DFT results

compound & system & functional & remark & log10 of the equilibrium fractional coverage by the intact molecule, ignoring reactions (250 °C) \\
\hline
amorphous SiO2 with 4.1 OH per nm² & bis(ethylcyclopentadienyl)ruthenium adsorbed on a full inhibitor layer of benzotriazole (bound by benzotriazole + OH* → C6H4N3* + H2O; 2.1 per nm²), less one molecule per cell,, 1.45 nm² cell, gas at 10 Pa & transition-state theory on r²SCAN+rVV10 & not checked against measurements; a better pose may have been missed; one patch of a glass that a learned potential made; the reference layer relaxed to a lower form; the slab has a lower form; with estimated vibrations & -6.7 \\